First-principles data

Crystal & Symmetry & Case & Functional & Remark & Conduction-band effective mass [m_0] \\
\hline
C16H2Br2F10N4 & P-1, triclinic & external pressure of 2 GPa & HSE06+D3 & doubtful & 8.95 \\
SrO2 & C2/c & +2.25% shear strain between [010] and [001] & PBEsol & doubtful: the differences between the cells may be largely numerical noise or rounding & 1.02 \\
SrZnAsH & R-3m, rhombohedral & - & PBEsol & - & 0.38 \\
ordered Sn1.5GeSi0.5N4 & R3m, rhombohedral & - & r2SCAN & - & 0.22 \\
La2Te2S & R-3m, rhombohedral & under biaxial strain of +3% in the (0001) plane, other dimensions fixed & TASK & - & 0.92 \\
Rb2K2AgAuSb2 & Pm, monoclinic & - & PBEsol & - & 0.36 \\
PdO2F2 & P-1, triclinic & - & MS1 & - & 2.53 \\
scandium aluminum nitride (Sc2AlN3) & Cm, monoclinic & - & PBEsol & - & 0.56 \\